Computed values

[LAK + Boltzmann transport with a constant relaxation time] yttrium gallium iodide (YGaI) (P-3m1), relaxed using the r2SCAN functional (remark: the same calculation in r2SCAN missed its lab check on Hall coefficients for a constant mean free path; without dispersion, so weakly bound layers or chains may lie too far apart; so anisotropic that a polycrystal's value can lie far from the mean): low-field ordinary Hall constant at 295 K for a field applied along the a direction (positive if hole-like) = 43.9 ×10⁻¹⁰ m³/C, ordinary weak-field Hall coefficient at 295 K with the field along the c axis (negative for electron-like carriers) = -57.1 ×10⁻¹⁰ m³/C, ordinary Hall coefficient R0 in the weak-field limit at 295 K, averaged over directions (negative for electron-like carriers) = 10.2 ×10⁻¹⁰ m³/C
[rev-vdW-DF2//r²SCAN+rVV10] methylated amorphous SiO2 with 2.8 × 10¹⁴ Si-CH3/cm² and 1.4 × 10¹⁴ OH/cm² (SiOCH model), reaction OH* + AcOH → OAc* + H2O (AcOH = acetic acid), slab cell with a surface area of 1.45 nm² (remark: not checked against measurements; one patch of a glass that a learned potential made; the slab may have a lower form): energy change of reaction from isolated reactants to adsorbed products = -0.27 eV, reaction energy to the fully separated products, referenced to the separated reactants = 0.09 eV, E_des of the gaseous product = 0.36 eV
[RPBE on rescaled rev-vdW-DF2 geometries] I in place of one Pd atom 1.9 Å below the Pd(100) surface (remark: the same calculation in rev-vdW-DF2 missed its lab check on pure metals): formation energy of substitutional I on the Pd site relative to HI(g) − 1/2 H2(g) and Pd(s) = 0.59 eV, segregation energy ΔE_seg referenced to a like site 3.9 Å beneath the surface (negative values favour this site) = -0.14 eV
[r²SCAN] GaAs (F-43m) with Zn on 6.25% of the Ga sites (1.4×10²¹ cm⁻³), periodic array of neutral dopants, at the undoped r2SCAN lattice, no spin-orbit coupling (remark: not checked against measurements): rigid-band EV − EF of the undoped host at the same hole density = 0.348 eV, DOS(EF) of the pristine host under equivalent rigid-band hole doping = 6.4e+21 per eV per cm³
[transition-state theory on HSE06-D3(BJ)//r²SCAN+rVV10] a-Al2O3 slab with 7.2 surface OH per nm², reaction [C2H5O]* + MoCl5 → Cl* + [C2H5O]MoCl4 at a full inhibitor layer of ethanol (bound by EtOH + OH* → C2H5O* + H2O; 5.4 per nm²), less one molecule per cell,, lateral cell area 1.11 nm², under 10 Pa of gas (remark: not checked against measurements; in the adsorbed product the ligand only bridges to the surface; no saddle was found; one patch of a glass that a learned potential made; the products lie above the transition state; the slab has a lower form; with estimated vibrations): log10 of the net rate per site in s⁻¹ at 250 °C, ignoring competing reactions = 3.9, log10 of the net rate per site in s⁻¹ at 400 °C, ignoring competing reactions = 3.6, log10 of the net rate per site in s⁻¹ at 550 °C, ignoring competing reactions = 2.8
[r²SCAN + T-matrix and Boltzmann transport] zinc-blende Ge0.5Si0.5, Sn substituting for Si, ordered structure, neutral charge state, defect concentration 1×10²⁰ cm⁻³ (remark: this method missed its lab check; the real, disordered material conducts heat much less well): lattice thermal conductivity κL at 300 K for a boundary mean free path of 20 nm = 8.39 W/(m·K), lattice thermal conductivity κL at 300 K for a boundary mean free path of 100 nm = 17.7 W/(m·K), lattice thermal conductivity κL at 300 K for a boundary mean free path of 1000 nm = 31.1 W/(m·K)
[harmonic transition-state theory on optB88-vdW//rev-vdW-DF2] scission of surface-bound CoH(PF2)(PF3) into surface-bound CoH(PF3) and PF2 on the Al/Co termination of CoAl(110) (remark: the same calculation in rev-vdW-DF2 missed its lab check on barriers; a ligand is bound by another atom than usual; the program warned about an electronic state): 300 °C reverse rate constant per site at unit coverages, log10(k/s⁻¹) = 7.5
[r²SCAN ΔSCF on r²SCAN+rVV10 geometries] bare a-InGaZnO4 surface, N atom (bonded to 2 C and Si, and to In of the surface) of intact adsorbed SiH3(NiPr2), adsorbed at a surface density of 0.86 × 10¹⁴ per cm² (remark: not checked against measurements; one small patch, and a learned potential made the glass; partly dissociated, with a bond stretched by over 18%; at best metastable, as a reacted form is lower; a bond of the surface opens): N 1s core-level shift with respect to gaseous SiH3(NiPr2) (its N bound to 2 C and Si) = 0.98 eV, initial-state part of the N 1s shift (relative to N bonded to 2 C and Si in gaseous SiH3(NiPr2)) = 2.57 eV, final-state (screening) part of the N 1s shift (relative to N bonded to 2 C and Si in gaseous SiH3(NiPr2)) = -1.59 eV
[GGA-PBEsol] diamond (carbon), interstitial Fe, charge state -2 (remark: from a small supercell, whose images affect the defect strongly): interatomic distance r(Fe–C) to the 7th closest C atom = 1.84 Å, spring constant along the line from iron to the 7th closest carbon atom = 18.9 eV/Å², Fe–C distance (8th to 9th nearest C atoms) = 2.03 Å, Fe–C stretching force constant for the 8th to 9th nearest C atoms = 5.7 eV/Å²
[r²SCAN on r²SCAN+rVV10 geometries] pristine copper (111) substrate, surface Cu atom (bonded to 9 Cu, and to Cl of the adsorbate; 0.1 Å above the adsorbate-free surface's top heavy atom; one of 4 alike) beside reacted SiCl4 (split into Cl3Si (on Cu) and Cl (on Cu)), adsorbed at a surface density of 1.14 × 10¹⁴ per cm² (remark: other products may be lower): ground-state partial charge on Cu from Bader analysis = 0.10 e, Bader charge of Cu with the core hole (hole charge included) = 0.61 e, CLS_max − CLS_min for Cu 2p3/2 over like atoms (initial state) = 0.08 eV
[r²SCAN ΔSCF] amorphous multicomponent oxide with In, Ga and Zn cations in a mole ratio of 3:1:2, nearest metal to an H on metal at an O vacancy holding one H (charge +1) (remark: not checked against measurements; a learned potential made the glass; without the cell's charged background, about 0.2 eV higher per unit of positive charge; some sites aren't minima in HSE06; some sites include a lasting rearrangement of the glass): mean In 3d core-level binding-energy shift over 9 In sites (relative to the In mean in the defect-free film) = 0.15 eV, In 3d binding energy minus its mean value in the defect-free film (minimum over 9 In sites) = -0.15 eV, In 3d core-level binding energy shift relative to the In average in the defect-free film (maximum over 9 sites where the atom is In) = 0.45 eV, In 3d XPS binding energy shift from the indium average of the defect-free film, mean of the 6 sites coordinated to 4 O and 1 H = 0.15 eV, In 3d XPS binding energy shift from the indium average of the defect-free film, mean of the 3 sites coordinated to 5 O and 1 H = 0.14 eV
[B2GP-PLYP-D3(BJ)//ωB97X-D3(BJ)] gaseous CrO2Me2, name: dimethyldioxochromium (remark: not checked against measurements; the double hybrid and the other functionals disagree; spin-contaminated; an electronic state is unsure): first vertical ionization energy = 13.33 eV
[RPBE//r²SCAN+rVV10] β-Si3N4(0001) with a mixed termination of 6.0 NH2 nm⁻² and 6.0 NH nm⁻², etch step (*N)2SiF2 + HCOOH(g) → (*N)SiF2(OCHO) + *NH (HCOOH breaking the Si-N back bond; once the site has reacted with 1 HF; the site also has a dative bond to *NH2), 1.50 nm² slab model (remark: r2SCAN+rVV10 missed its lab check on barriers): activation barrier relative to the adsorbed reactants = 4.29 eV, transition-state energy relative to the separated reactants = 4.07 eV
[r²SCAN-D4/SMD//B3LYP-D4 with no outer waters] the aqueous conversion of [CoF(H2O)5]²⁺ (octahedral, singlet) to [CoF(H2O)5]²⁺ (octahedral, quintet) (remark: not checked against measurements): standard ΔG at 25 °C = 12.9 kJ/mol
[HISS] HfO2 (Pca21), vacancy of O, on the O site with 4 Hf neighbours at a mean 2.18 Å, net spin 1 μB at charge +1 and 0 μB at charge 0, in a metastable form at charge +1: ΔQ (+1/0) = 3.20 amu^½ Å, largest atomic displacement between the +1 and 0 charge states = 0.11 Å
[r²SCAN+rVV10] clean (0001) surface of ruthenium, reaction Ru(chd)(CO)3 → Ru(chd)(CO)2* + CO* (Ru(chd)(CO)3 = tricarbonyl(1,3-cyclohexadiene)ruthenium) at a full inhibitor layer of bis(dimethylamino)dimethylsilane (bound by SiMe2(NMe2)2 → SiC6H17N2* + ½ H2; 1.9 per nm²), slab cell with a surface area of 1.57 nm² (remark: the inhibitors move aside, over an unknown barrier): net Bader charge of the reacting C atom at the TS = 0.55 e